A substitutional Pt impurity at the Ta site (site 2 of 2) in monoclinic TaSe3 [No. 11] (site fraction 1/8) was studied in rev-vdW-DF2, where its density of states within about 0.4 eV of the Fermi level equals 0.298 states/eV per atom.